AlBr$_{2}$ [C2/m, #12] by HSE06+D3 => ⟨d$_{NN}$⟩ (Al site, 4-fold coordination) 2.428 Å
SrCa$_{2}$Al$_{2}$As$_{4}$ [C2/m, #12] by r2SCAN => ⟨d$_{NN}$⟩ (Al site, 4-fold coordination) 2.521 Å
MgAgAlTe$_{3}$ [Cm, #8] by HSE06 => ⟨d$_{NN}$⟩ (Al site, 4-fold coordination) 2.648 Å
Li$_{2}$Al$_{2}$Se$_{3}$Te [C2, #5] by r2SCAN => ⟨d$_{NN}$⟩ (Al site, 4-fold coordination) 2.454 Å
InAl3P2Sb2 [C2] by r2SCAN => ⟨d$_{NN}$⟩ (Al site, 4-fold coordination) 2.528 Å
Al$_{2}$SSe$_{2}$ [Cm, #8] by r2SCAN => ⟨d$_{NN}$⟩ (Al site, 4-fold coordination) 2.353 Å
Al$_{3}$PAsSb [Cm, #8] by r2SCAN => ⟨d$_{NN}$⟩ (Al site, 4-fold coordination) 2.505 Å
AlSn$_{3}$C$_{3}$N [Pm, #6] by HSE06 => ⟨d$_{NN}$⟩ (Al site, 4-fold coordination) 2.037 Å